Simulation summary

Calculations on TaNbN$_2$ in Fmmm with PET-OMAD-S (machine-learned potential) yield an E$_f$ of -0.86 eV per atom.